First-principles data

formula; space group; case; theory; shortest Zn–Te bond length, q = +2 [Å]; shortest Zn–Te bond length, q = 0 [Å]
trigonal Te; P3121; interstitial Zn; r²SCAN+rVV10; 2.59; 2.53